Computed values

formula & system & functional & remark & thermochemical onset at 0 K [eV] \\
\hline
gas-phase dissociative electron attachment e⁻ + Ga(dmae) → Ga⁻ + dmae & dmae: 2-dimethylaminoethoxo & CCSD(T)//ωB97X-D3(BJ) & not checked against measurements; an atom's spin-orbit lowering may be too small & 4.31 \\
the gas-phase dissociative electron attachment e⁻ + nPrCOOH → CH2C(O)OH⁻ + C2H5 & parent molecule: butyric acid & r²SCAN-D4//ωB97X-D3(BJ) & not checked against measurements & 1.61 \\
gas-phase dissociative electron attachment e⁻ + Rh(hfac)(C2H4)2 → Rh(C2H4)2 + hfac⁻ & hfac: hexafluoroacetylacetonato & PBE0-D3(BJ)//ωB97X-D3(BJ) & not checked against measurements & 0.02 \\
ionizing electron–Ir(CO)$_{3}$(NO) collision producing Ir(CO)$_{3}$ + NO⁺ + 2e in the gas phase & - & PBE0-D3(BJ)//ωB97X-D3(BJ) & not checked against measurements & 11.61 \\
process SnCl$_{2}$(OH$_{2}$)(g) + e⁻ → SnCl(OH$_{2}$)(g) + Cl⁺(g) + 2e⁻ & - & CCSD(T)//ωB97X-D3(BJ) & not checked against measurements & 17.05 \\
gas-phase dissociative ionization e⁻ + SeMe2 → SeMe + CH3⁺ + 2 e⁻ & - & r²SCAN-D4//ωB97X-D3(BJ) & not checked against measurements & 12.59 \\
F⁻ production by DEA to gas-phase SnF$_{4}$(AsH$_{3}$) with SnF$_{3}$(AsH$_{3}$) as the neutral fragment & - & B2GP-PLYP-D3(BJ)//ωB97X-D3(BJ) & not checked against measurements & 1.27 \\
electron-attachment-induced fragmentation of vapor-phase InF$_{2}$(NH$_{2}$) into InF(NH$_{2}$)⁻ and neutral F & - & B2GP-PLYP-D3(BJ)//ωB97X-D3(BJ) & not checked against measurements & 2.16 \\
the gas-phase dissociative ionization e⁻ + Co(SiH3)(CO) → Co(CO) + SiH3⁺ + 2 e⁻ & - & CCSD(T)//ωB97X-D3(BJ) & not checked against measurements & 10.75 \\
gas-phase ion-pair dissociation e⁻ + TeOBr → TeO⁺ + Br⁻ + e⁻ & - & r²SCAN-D4//ωB97X-D3(BJ) & not checked against measurements & 8.30 \\
gas-phase ion-pair dissociation e⁻ + InHBr → InH⁺ + Br⁻ + e⁻ & - & ωB97M-V//ωB97X-D3(BJ) & not checked against measurements & 6.93 \\
electron-attachment-induced fragmentation of vapor-phase CoH(CO)$_{3}$ into Co(CO)$_{3}$⁻ and neutral H & - & CCSD(T)//ωB97X-D3(BJ) & not checked against measurements; some of this molecule's thresholds have a large triples correction & 0.44 \\
gas-phase dissociative electron attachment e⁻ + HfCl(NMe2)3 → Hf(NMe2)3⁻ + Cl & - & PBE0-D3(BJ)//ωB97X-D3(BJ) & not checked against measurements & 5.50 \\
gas-phase ion-pair dissociation e⁻ + TaO$_{2}$Cl → TaOCl⁺ + O⁻ + e⁻ & - & PBE0-D3(BJ)//ωB97X-D3(BJ) & not checked against measurements & 13.34 \\
the gas-phase dissociative ionization e⁻ + RuCp(SiH3)(CO)2 → RuCp(CO)2 + SiH3⁺ + 2 e⁻ & - & ωB97M-V//ωB97X-D3(BJ) & not checked against measurements & 11.12 \\
the gas-phase dissociative ionization e⁻ + CHFBrI → CHFI⁺ + Br + 2 e⁻ & - & B2GP-PLYP-D3(BJ)//ωB97X-D3(BJ) & this method's mean absolute error is over its lab check's limit & 10.75 \\